N₆Ta₅V [P6̄], uniaxial strain ε = +1% along [11̄00] by DFT-r2SCAN => volume 11.1 Å³ per atom
h-BN [P63/mmc] by r2SCAN+rVV10 => mean electron mass 0.54 electron masses
CoZnOS [P3m1], +1.2% biaxial strain in the (0001) plane by MACE-MPA-0 (machine-learned potential) => volume 15.9 Å³ per atom
CuPt-ordered InP₀.₅As₀.₅ [R3m] by DFT-HSE06 => computed smallest direct gap 0.907 eV